GGA-PBEsol gives the band of the symmetric N-H stretch of weakly hydrogen-bonded NH2 bonded to Si (one mode per cell) on amorphous Si3N4 with 4.3 NH2 and 4.3 NH per nm² (1.2 nm² cell) (remark: not checked against measurements; one small patch, and a learned potential made the glass) an infrared intensity (per cell, field normal to the surface) of 7.2 km/mol.